Computed values

Within LAK ΔSCF on r²SCAN geometries, a Zn atom (neighbours O at 2.00, 2.02, 2.03 and 2.44 Å; H at 1.59 Å; nearest metal Zn at 2.85 Å; 1.59 Å from the defect) at interstitial H (charge -1; as H on metal; nearest metals Zn at 1.6 Å, In at 2.1 Å, Zn at 2.8 Å, In at 3.0 Å and Ga at 3.3 Å) in a-InGaZnO4 (remark: not checked against measurements; a learned potential made the glass; usually not the lowest form at this charge; without the cell's charged background, about 0.2 eV higher per unit of positive charge) is found to have a Zn 2p core-level shift (CLS) from the mean Zn binding energy in the pristine film of 0.08 eV. The reaction C2H2N3* + H* → triazole at a full inhibitor layer of 1,2,4-triazole (bound by triazole + OH* → C2H2N3* + H2O; 4.2 per nm²) on amorphous HfO2 with 6.7 OH/nm² (1.19 nm² of surface per supercell) was studied in transition-state theory on r²SCAN+rVV10 (remark: this method missed its lab check on layers' densities and losses; one patch of a glass that a learned potential made; other bonds change too), where its Arrhenius parameter E_a for the forward rate constant at 250 °C equals 1.09 eV, its log10(A/s⁻¹) for the forward reaction at 250 °C equals 13.7, its 250 °C rate constant in the forward direction, as log10(k/s⁻¹) equals 3.2, its log10 of the reverse rate constant in s⁻¹ at 250 °C equals 5.7, its Arrhenius desorption energy E_des of the gaseous product, T = 250 °C equals 1.48 eV and its log10(ν_des / s⁻¹) of the gaseous product at 250 °C equals 17.3. Within ωB97M-V//ωB97X-D3(BJ), gaseous GaMe3(NCMe) (name: (acetonitrile)trimethylgallium) is found to have a N 2p contribution to the orbital occupied by the extra electron at the optimized anion geometry of 36 %, a C 2p contribution to the orbital occupied by the extra electron at the optimized anion geometry of 36 %, a C 2s contribution to the orbital occupied by the extra electron at the optimized anion geometry of 12 %, a H 1s contribution to the orbital occupied by the extra electron at the optimized anion geometry of 5 %, an excess-electron orbital weight outside the occupied free-atom shells (relaxed anion) of 10 % and a √⟨r²⟩ of the excess-electron orbital at the anion's equilibrium structure of 1.9 Å. Within r²SCAN on r²SCAN+rVV10 geometries, a Cl atom (bonded to Al, and to Al of the surface; one of 2 alike) of intact adsorbed AlCl3 on bare NiAl(110) surface (adsorbate coverage of 1.08 per nm²) is found to have a ground-state Bader charge of Cl of -0.85 e, a QTAIM charge of Cl in the presence of the core hole, including the hole's charge of -0.13 e and an adsorbate's uptake of Bader electrons in response to core ionisation (overstates the charge transfer) of 0.42.